Simulation summary

CaCu5-type SrPt5(10-11) surface, Pt-terminated, with Pt and SrPt2 beneath and, on the other side, Pt-terminated, with SrPt2 beneath; r2SCAN; γ_avg: 1.76 J/m^2; mean direction-averaged surface stress (tensile positive): 1.5 N/m